Calculated properties

| crystal | case | method | remark | quadrupole coupling C_Q of ¹¹⁵In [MHz] | field-gradient asymmetry η |
|---|---|---|---|---|---|
| a-InGaZnO4 at a low density of 5.53 g/cm³ | In atom (bonded to 5 O at 2.06 to 2.41 Å), melt-quench model no. 7, without defects | DFT (r2SCAN) | such values missed their lab check, which had only other elements; a learned potential made the glass | 132 | 0.86 |